crystal, system, functional, remark, isotropic hyperfine parameter a for ²⁷Al [MHz], axial hyperfine coupling constant b of ²⁷Al with A∥ = a + 2b [MHz]
AlN (aluminium nitride), "C atom occupying an Al lattice site (CAl), charge +2, spin 1/2, about Cs symmetry, nucleus: Al with 4 N at 1.85 to 2.04 Å, 5.15 Å from the atom with the most spin, mean of 2 alike", DD-PBE0 on HSE06 geometries, the isotropic part lacks core polarization, -1.67, 0.27